Computed values

At the harmonic transition-state theory on optB88-vdW//rev-vdW-DF2 level, CH3CH2I* dissociation to C2H5* + I* on F/Rh(111) with 9.9 F atoms/nm² (A = 1.01 nm²) (remark: the same calculation in rev-vdW-DF2 missed its lab check on clean surfaces' barriers; any barrier to entering the layer is left out) shows a log10 of the reaction probability per collision from the gas (300 °C, if the layer doesn't block it) of 0.0.

According to ωB97M-V/SMD//B3LYP-D4, the aqueous-phase Si-O bond breaking of the silylated oxide or low-k film cluster model Si(C2H5)(CH3)2-OSiH3 by F⁻ (3 additional explicit water molecules, 1 M etchant, associative mechanism) (remark: this method missed its lab check) has a Gibbs energy of the reactant complex relative to the separated reactants (25 °C) of 37.8 kJ/mol, a Gibbs energy of the first transition state relative to the separated reactants (Si-F forms, 25 °C) of 88.9 kJ/mol, a Gibbs energy of the intermediate relative to the separated reactants (adduct, 25 °C) of 76.6 kJ/mol, a Gibbs energy of the second transition state relative to the separated reactants (Si-O breaks, 25 °C) of 82.8 kJ/mol and a Gibbs energy of the product complex relative to the separated reactants (25 °C) of 54.4 kJ/mol.

According to r2SCAN meta-GGA, the Ba_Si defect in zircon-type HfSiO4 (remark: the spin is unsure) has a unpaired electrons (charge +3) of 1, a unpaired electrons (charge +2) of 2, a unpaired electrons (charge +1) of 1, a unpaired electrons (charge 0) of 0.0, a unpaired electrons (charge -1) of 1 and a unpaired electrons (charge -2) of 0.0.

According to ωB97X-D3(BJ), the transition state of the gas-phase silylation Co(acac)2 + SiH2Cl2 → Co(SiHCl2)(acac) + Hacac (quartet path; Hacac: acetylacetone (enol), acac: acetylacetonate) has a H-O distance (forming bond) of 1.23 Å and a H-O Mayer bond order (forming bond) of 0.37.

According to r²SCAN with half a core hole, an O atom (neighbours Zn at 1.88 Å (which has 3 O), In at 2.16 Å (5 O), In at 2.23 Å (6 O), In at 2.51 Å (6 O); 2.62 Å from the defect) at an O vacancy (charge +2; the missing O was bonded to 2 In and 2 Zn; nearest metals In at 2.2 Å, Zn at 2.3 Å, Zn at 2.4 Å, In at 2.6 Å and Zn at 3.4 Å) in amorphous ternary oxide containing indium and zinc in a mole ratio of 1 to 2 (1 eV smearing, energy calibration from the experimental ZnO peak position) (remark: not checked against measurements; a learned potential made the glass; includes a lasting rearrangement of the glass) has a peak cross-section of the O K-edge absorption (1st of 4 peaks) of 0.96 Mb, a peak cross-section of the O K-edge absorption (2nd of 4 peaks) of 0.84 Mb, a peak cross-section of the O K-edge absorption (3rd of 4 peaks) of 0.81 Mb and a peak cross-section of the O K-edge absorption (4th of 4 peaks) of 0.54 Mb.

At the HSE06 hybrid DFT level, S on N's site next to a vacancy of Al in wurtzite AlN [P63mc] (charge -1, spin 1/2, about C1 symmetry, nucleus: Al with 4 N at 1.87 to 1.89 Å, 1.87 Å from the atom with the most spin) (remark: the isotropic part lacks core polarization) shows an isotropic ²⁷Al hyperfine coupling a of -29.9 MHz and an axial ²⁷Al hyperfine coupling b (A∥ = a + 2b) of 1.06 MHz.

According to r²SCAN+rVV10, the reaction CoCp2 → Co(C5H5)* + C5H5* (dissociative adsorption) on Ir(111) surface, no adsorbates or surface termination groups (surface supercell of 1.02 nm²) (remark: not checked against measurements) has an adsorption energy before reaction (negative if bound) of -1.77 eV, a reaction energy (from the separated reactants to the product) of -4.08 eV and a reaction energy (from the separated reactants to the product, at the best site found) of -4.16 eV.

At the RPBE on r²SCAN geometries level, the recoil ejection of OH from the surface of amorphous SiO2 with 2.1 OSiMe3 and 2.1 OH groups per nm² (surface-normal impulse toward the vacuum on all of OH, linked to the slab by 1 O–Si bond, its O located 4.09 Å below the uppermost atom, 1.45 nm² cell at 0 K) (remark: not checked against measurements; a learned potential made the glass) shows a frozen-atom removal energy (to take neutral OH far away with every atom frozen) of 5.63 eV.

At the r2SCAN meta-GGA level, a Zn atom (with a share of the trapped electrons; neighbours O at 1.93, 1.98 and 2.08 Å; nearest metal Zn at 2.43 Å; 1.8 Å from the defect) at an O vacancy (charge 0; the missing O was bonded to 1 Ga and 3 Zn; nearest metals Zn at 1.4 Å, Zn at 1.8 Å, Zn at 1.8 Å, Ga at 3.2 Å and Zn at 3.2 Å) in amorphous ternary oxide containing gallium and zinc in a mole ratio of 1 to 2 (remark: such values missed their lab check; a learned potential made the glass; includes a lasting rearrangement of the glass) shows a quadrupole coupling C_Q of ⁶⁷Zn of 22.1 MHz and a field-gradient asymmetry η of 0.74.

According to LAK on r²SCAN geometries, wurtzite CdS (P63mc) with Cl on 6.25% of the S sites (1.2×10²¹ cm⁻³) (periodic array of neutral dopants, at the undoped r2SCAN+rVV10 lattice, no spin-orbit coupling) (remark: not checked against measurements) has a Fermi level above the conduction band edge (undoped host with as many electrons in rigid bands) of 1.285 eV and a density of states at the Fermi level (undoped host with as many electrons in rigid bands) of 2.3e+21 per eV per cm³.

According to HSE06 on r²SCAN geometries, Al on Si's site at the C core of the 90° Shockley partial in SiC [F-43m] (Burgers vector 1/6⟨112⟩, line along ⟨110⟩, glide plane (111), core structure: glide set, with the double-period reconstruction, one defect per 12.3 Å of line) (remark: the same calculation in r2SCAN missed its lab check in Si) has a binding energy to the dislocation (positive if they attract, Fermi level 0.55 eV above the valence band) of 0.51 eV and a binding energy to the dislocation (positive if they attract, Fermi level 2.23 eV above the valence band) of 0.51 eV.

According to r²SCAN+rVV10, K on Cd's site in zinc-blende CdTe [F-43m] has a distance from the K atom to its nearest neighbour, Te (charge 0) of 3.17 Å and a displacement of the K atom from the lattice site (charge 0) of 1.38 Å.